Calculations on W diffusion by exchange with a vacancy in cubic AlOs [Pm-3m] (begun from W on an Os site and an Os vacancy, lowest pair configuration with W relocated to an Al site) with r2SCAN (remark: this method missed its lab check; may not be converged with the cell's size; an upper bound) yield a diffusion activation energy at constant vacancy concentration of 2.49 eV.
Calculations on Ge diffusion by exchange with a vacancy in orthorhombic RhSi [Pnma] (Si sublattice, paired with V_Si, lattice parameters b < a < c) with RPBE on r2SCAN geometries (remark: the same calculation in r2SCAN missed its lab check) yield a diffusion activation energy at constant vacancy concentration of 0.89 eV.